TiMnTe4 in P-3m1 by r2SCAN meta-GGA → density of states within about 0.4 eV of the Fermi level 0.461 states/eV per atom, spin polarisation near the Fermi level 44.15 %, largest spin moment on one atom 3.626 μB
tetragonal nickel(II) chromite, Pt substitutional on Ni, 1 of 4 replaced by BEEF-vdW (remark: doubtful) → density of states within about 0.4 eV of the Fermi level 0.598 states/eV per atom, spin polarisation near the Fermi level 11.12 %, net spin moment of the cell 21.59 μB, largest spin moment on one atom 2.668 μB
trigonal In3AlAsSb3 in P3m1, S substitutional on As, 1 of 4 replaced by r2SCAN+SOC → density of states within about 0.4 eV of the Fermi level 0.101 states/eV per atom
orthorhombic PtPdSi in Pnma, Ni substitutional on Pd, 1 of 8 replaced by SG4 → density of states within about 0.4 eV of the Fermi level 0.201 states/eV per atom
tetragonal Mg4Ag5Bi in P4/mmm by HSE12s (remark: doubtful) → density of states within about 0.4 eV of the Fermi level 0.231 states/eV per atom
Co3PtAl4 in P4/mmm, Ir substituting for Co (site 3 of 3), 1 in 12 by SOGGA → density of states within about 0.4 eV of the Fermi level 0.460 states/eV per atom
TaGe2 in P6222, Ni substituting for Ge (site 2 of 2), 5.56% Ni by HSE03 → density of states within about 0.4 eV of the Fermi level 0.275 states/eV per atom
C38-type manganese aluminum germanide, vanadium substitutional on Mn, 1 of 8 replaced by r2SCAN meta-GGA → density of states within about 0.4 eV of the Fermi level 0.332 states/eV per atom, spin polarisation near the Fermi level 16.72 %, net spin moment of the cell 17.52 μB, largest spin moment on one atom 2.694 μB
tetragonal ZrTiPd in P4/mmm, neutral Ti-site vacancy, supercell of 54 atoms by MS-PBEl → density of states within about 0.4 eV of the Fermi level 0.825 states/eV per atom
trigonal Ba3Fe2ZnO9 in P-3m1, K substitutional on Ba (site 1 of 2), 1 of 6 replaced by DFT (PBEsol) → density of states within about 0.4 eV of the Fermi level 0.370 states/eV per atom, spin polarisation near the Fermi level -26.53 %, net spin moment of the cell 13.22 μB, largest spin moment on one atom 2.274 μB
Ti3Ru2 in P4/mmm, neutral Ti-on-Ru antisite (site 2 of 2), 40-atom cell by HSE06 hybrid DFT → density of states within about 0.4 eV of the Fermi level 0.463 states/eV per atom
monoclinic Hf6ZrNbN8 in Cm by DFT (PBEsol) → density of states within about 0.4 eV of the Fermi level 0.317 states/eV per atom
Co23B6 in Fm-3m, Mn substituting for Co (next to 12 Co), 1 in 23 by r2SCAN meta-GGA → density of states within about 0.4 eV of the Fermi level 0.817 states/eV per atom, spin polarisation near the Fermi level -56.24 %, net spin moment of the cell 36.46 μB, largest spin moment on one atom 3.532 μB
tetragonal Pt4AgTe8 in I-4m2, Se substitutional on Te (4-fold site), 1 of 16 replaced by DFT (PBEsol) → density of states within about 0.4 eV of the Fermi level 0.409 states/eV per atom
rhombohedral NiGaSi2O6 in R3 by vdW-DF2 → density of states within about 0.4 eV of the Fermi level 0.331 states/eV per atom, spin polarisation near the Fermi level -70.73 %, largest spin moment on one atom 1.280 μB
Y2AuZn in P4/mmm by DFT (PBEsol) → density of states within about 0.4 eV of the Fermi level 0.731 states/eV per atom
Ti2Pd2Au2InAl in P-4m2, neutral Au-on-Ti antisite (8-fold site), 32-atom cell by HISS (remark: doubtful: the average over energy may be far from the value at the Fermi level itself, and can even change the other way) → density of states within about 0.4 eV of the Fermi level 0.338 states/eV per atom
Sc3PdCu8 in P3m1, neutral Pd-on-Cu antisite (site 3 of 4), 36-atom cell by DFT (PBEsol) → density of states within about 0.4 eV of the Fermi level 0.600 states/eV per atom
orthorhombic K2CuPbN6O12 in Fmmm, neutral Pb-on-K antisite, supercell of 44 atoms by HSE06 hybrid DFT → density of states within about 0.4 eV of the Fermi level 0.004 states/eV per atom, net spin moment of the cell 1 μB, largest spin moment on one atom 0.675 μB
TaWMo2N4 in C2, neutral Ta-on-Mo antisite (site 2 of 2), 24-atom cell by optB88-vdW → density of states within about 0.4 eV of the Fermi level 0.488 states/eV per atom
VW2CN2 in P3m1, neutral O interstitial, 24-atom cell by DFT (PBEsol) → density of states within about 0.4 eV of the Fermi level 0.359 states/eV per atom
triclinic Rh2Cu5 in P-1 by r2SCAN+SOC → density of states within about 0.4 eV of the Fermi level 0.913 states/eV per atom
L21 MnCo2Sn, Sb substitutional on Mn, 1 of 8 replaced by AM05 → density of states within about 0.4 eV of the Fermi level 0.463 states/eV per atom, spin polarisation near the Fermi level 24.33 %, net spin moment of the cell 38.17 μB, largest spin moment on one atom 3.222 μB
monoclinic Sn4GeSi9 in Cm, neutral Sn-site vacancy (site 1 of 4), supercell of 42 atoms by r2SCAN meta-GGA → density of states within about 0.4 eV of the Fermi level 0.150 states/eV per atom
cubic Ag4BiSb in F-43m by AM05 (remark: doubtful) → density of states within about 0.4 eV of the Fermi level 0.406 states/eV per atom
trigonal GeSi3C3Sn in P3m1, neutral C-site vacancy (site 2 of 6), supercell of 48 atoms by DFT (PBEsol) → density of states within about 0.4 eV of the Fermi level 0.185 states/eV per atom
orthorhombic NbVW in Imma, neutral vanadium-site vacancy, supercell of 36 atoms by HSEsol → density of states within about 0.4 eV of the Fermi level 0.447 states/eV per atom
TaWN in P4/nmm, Sb substituting for Ta, 1 in 8 by HSE06 hybrid DFT → density of states within about 0.4 eV of the Fermi level 0.198 states/eV per atom
cubic IrPtGe in F-43m by DFT (PBEsol) → density of states within about 0.4 eV of the Fermi level 0.339 states/eV per atom
tetragonal FeBi2 in I4/mcm by DFT-LDA → density of states within about 0.4 eV of the Fermi level 1.027 states/eV per atom, spin polarisation near the Fermi level -55.79 %, largest spin moment on one atom 2.231 μB
orthorhombic AuTlSb in Pna21, Pb substitutional on Tl (site 2 of 2), 1 of 8 replaced by HSE06 hybrid DFT → density of states within about 0.4 eV of the Fermi level 0.258 states/eV per atom
tetragonal Y4Ni3Bi8 in P-4m2 by DFT-LDA → density of states within about 0.4 eV of the Fermi level 0.584 states/eV per atom